First-principles data

compound & case & method & remark & W 4f7/2 CLS relative to W coordinated to 6 F in an isolated WF$_{6}$ molecule [eV] \\
\hline
beta-Si$_{3}$N$_{4}$ (10-10) (clean surface) & W atom (in F4W; bonded to 4 F, and to 2 N of the surface) of reacted WF6 (split into F4W (on N) and 2 × F (on Si)), coverage 0.76 per nm² & PBEsol ΔSCF on r2SCAN+rVV10 geometries & not checked against measurements; other products may be lower; less sure, as electrons probably drifted into a level that the hole pulls down; less sure for a transition metal in a compound & -3.74 \\